Calculations on K2ZnH4 in Pnma with r2SCAN yield a computed E_gap of 4.65 eV.
With HSE06, we obtain for Ti2VO5 in C2/c, monoclinic a computed E_gap of 0.94 eV.
Experiment gives Y2S3 (monoclinic, P21/m) a band gap of 2.58 eV. With HSE06, we obtain for Y2S3 in Pnma a computed E_gap of 1.45 eV.
Calculations on RbLa(SeO3)2 in C2/c, monoclinic with r²SCAN+rVV10 yield a computed E_gap of 4.30 eV.
With HSE06, we obtain for Sr2Mn2O5 in Pbam, orthorhombic a computed E_gap of 3.27 eV.
With r²SCAN+rVV10, we obtain for TeCl in C2/m a computed E_gap of 1.01 eV.
Experiment gives Bi2O3 (P21/c) a band gap of 2.8 eV (approximate). With r2SCAN, we obtain for bismite (Bi2O3) a computed E_gap of 2.76 eV.
With HSE06, we obtain for Bi7Ta3O18 in P1 a computed E_gap of 3.66 eV.
With HSE06, we obtain for Sr2ZnP2 in I4/mmm, tetragonal a computed E_gap of 1.12 eV.
Experimentally, Tl2Sn2S5 (C2/c) has a band gap of 1.17 eV. Calculations on Tl2Sn2S5 in C2/c, monoclinic with r²SCAN+rVV10 yield a computed E_gap of 1.63 eV.
With r2SCAN, we obtain for ordered CaSiAs0.5P1.5 in C2, monoclinic a computed E_gap of 1.55 eV.
With r²SCAN+rVV10, we obtain for ordered Hg0.5Cd0.5Te in R3m, rhombohedral a computed E_gap of 0.17 eV.
With DD-r²SCANH with spin-orbit coupling, we obtain for BP4S3Br3 in P21/m a computed E_gap of 4.37 eV.
With HSE06, we obtain for SrIrO4 in C2/c, monoclinic a computed E_gap of 1.92 eV.
Calculations on TiTaMo in I4mm, tetragonal with r2SCAN yield a computed E_gap of 0.00 eV.
Calculations on MgGa2Te4 in I-4 with HSE06 yield a computed E_gap of 2.18 eV.
Calculations on FeRh5Al6 in P-3m1 with r2SCAN yield a computed E_gap of 0.00 eV.
Calculations on Mn2CoPb in Imm2 with r2SCAN yield a computed E_gap of 0.00 eV.
Calculations on PbTi3O7 in P2_1/m, monoclinic with HSE06 yield a computed E_gap of 3.29 eV.
Calculations on RaBiO2Br in Cmcm, orthorhombic with HSE06 yield a computed E_gap of 4.08 eV.
As measured, Ta (Im-3m) has a band gap of 0 eV (a metal, no gap). Calculations on Ta in Im-3m, cubic with r2SCAN yield a computed E_gap of 0.00 eV.
With r²SCAN+U, we obtain for La7Mo7O30 in R-3, rhombohedral a computed E_gap of 1.07 eV.
With r2SCAN, we obtain for Ti6C5 in C2/m, monoclinic a computed E_gap of 0.00 eV.
With HSE06, we obtain for BaMn2Ru4O11 in P6_3mc, hexagonal a computed E_gap of 0.37 eV.